Calculated properties

At the rVV10 level, GeSnS3Te [P3m1] (-0.5% biaxial strain in the (0001) plane) shows an electronic density of states near the Fermi level (within about 0.2 eV) of 0.498 states/eV per atom, a strain energy Es of 0.323 meV per atom and a mean biaxial stress (tension positive) of -0.261 GPa.
According to HSE12, L10 ZnPt [P4/mmm] has a theoretical energy band gap of 0.0 eV.
At the MEAM (force field) level, Pd5Ti3 [P4/mmm] (-1.6% biaxial strain in the (110) plane) shows a volume of 15 Å³ per atom.
According to AM05, Sn3InAg4Sb4 [Pm] has an electronic density of states near the Fermi level (within about 0.4 eV) of 0.414 states/eV per atom.
According to hybrid DFT (HSE06), RhMoNbTa [F-43m] has a theoretical energy band gap of 0.0 eV.
At the PBEsol+D3(BJ) level, Ga2AlN3 [I-4m2] (-0.75% biaxial strain in the (110) plane) shows a strain energy Es of 0.997 meV per atom and a mean biaxial stress (tension positive) of -1.976 GPa.
At the r2SCAN+rVV10+SOC level, HP-bismuth oxide [P31c] (+1.6% biaxial strain in the (10-10) plane) shows a strain energy Es of 2.624 meV per atom and a mean biaxial stress (tension positive) of 1.599 GPa.
According to PET-MAD-S 1.6 (machine-learned potential), Cs2SCl4Br2 [I4/mmm] has a B0 of 11 GPa.